First-principles data

ωB97M-V//r2SCAN+rVV10 predicts that the reaction O-H* + Ta(NtBu)(NMe2)3 → O-Ta(NtBu)(NMe2)2* + HNMe2 (Ta(NtBu)(NMe2)3 = (tert-butylimido)tris(dimethylamido)tantalum) at a full inhibitor layer of (dimethylamino)trimethylsilane (bound by SiMe3(NMe2) + H* → SiC3H9* + C2H7N; 0.7 per nm²) on amorphous SiO₂ with a methylated surface, used as a model of SiOCH, having 2.8 Si-CH₃ and 1.4 OH per square nanometer (in-plane cell area 1.45 nm²) (remark: not checked against measurements; one patch of a glass that a learned potential made; the slab may have a lower form) has a transition-state energy relative to the separated reactants of -0.35 eV, an activation barrier relative to the adsorbed state of 0.72 eV, a final-state energy with products adsorbed, relative to reactants at infinite separation of -1.53 eV and a ΔE_rxn (separated reactants → separated products) of -0.89 eV.